Calculated properties

[r2SCAN+rVV10] C19H20O4 in P1: conduction-band effective mass = 29.00 mₑ
[r2SCAN meta-GGA] SrCa2PuO6 in R3: site-resolved magnetic moment (Pu) = 2.07 Bohr magnetons
[r2SCAN meta-GGA] ScPtP in P-62m: density of states at the Fermi energy = 0.13 per eV per atom
[r2SCAN+rVV10] BaMgRuP in P4/nmm: main component Vzz of the EFG tensor at Ba = -14.6 ×10²¹ V/m², Ba quadrupolar asymmetry parameter ηQ = 0.00, magnitude of e²qQ/h at the Ba site = 83.4 MHz, Ba NQR frequency ν_NQR (highest line) = 41.7 MHz, main component Vzz of the EFG tensor at Mg = 0.42 ×10²¹ V/m², Mg quadrupolar asymmetry parameter ηQ = 0.00